Simulation summary

Within PET-OMat-S+D3(BJ) (machine-learned potential), MgZnSeS (Pna21, orthorhombic) is found to have an atomic volume of 23 A^3/atom.
InGa5Bi6 (P3m1, trigonal) (-3% biaxial strain in the (0001) plane, other dimensions held) was studied in r2SCAN meta-GGA (remark: doubtful: differences from other cells or methods may come from unequal k-meshes, smearings or other settings; without LO-TO splitting), where its highest phonon wavenumber at q = 0 (without LO–TO splitting) equals 194 cm⁻¹.
W2Nb2Te5Se3 (Pm, monoclinic) was studied in rVV10, where its atomic volume equals 26 A^3/atom.
Within TASK, Sn5Ge3Si2 (Cm, monoclinic) is found to have a calculated band-gap energy of 0.4 eV.
Within r2SCAN+SOC, hP12-tungsten diboride (P63/mmc, hexagonal) is found to have a density of states within about 0.4 eV of the Fermi energy of 0.260 states/eV per atom.
Within DFT-LDA, PtAu (P4/nmm, tetragonal) (4 + 4 superlattice) is found to have a density of states within about 0.4 eV of the Fermi energy of 0.819 states/eV per atom.
Within PET-MAD-S 1.6 (machine-learned potential), Ti6PdCd (Pm-3, cubic) is found to have an atomic volume of 17 A^3/atom.
Ta2NiIrPt2Zn2 (C222, orthorhombic) (-0.8% biaxial strain in the (001) plane) was studied in r2SCAN meta-GGA, where its unit-cell edge length a equals 5.579 Å, its lattice constant b equals 7.331 Å, its cell parameter along the c axis equals 5.673 Å, its ρ_calc equals 16.23 g cm⁻³, its mean distance to the closest neighbouring atom equals 2.688 Å and its minimum distance from Pt to its nearest neighbors equals 2.677 Å.
Al2STe2 (Imm2, orthorhombic) was studied in DFT-LDA (remark: doubtful: it includes the strain energy of another functional's geometry), where its formation energy from the elements equals -0.6 eV atom⁻¹.
Within HSE06 hybrid DFT, BaS3 (P-421m) (+1% biaxial strain in the (001) plane) is found to have an ε⊥ (normal to the (001) plane) of -0.582 %.
Within DFT (PBEsol), La2Al2Se (R-3m, rhombohedral) is found to have a formation energy from the elements of -1.1 eV atom⁻¹.
ZrMoS4 (Pmmn) was studied in PET-MAD-S 1.6 (machine-learned potential) (remark: doubtful: it includes the strain energy of another functional's geometry), where its formation energy from the elements equals -1.2 eV atom⁻¹.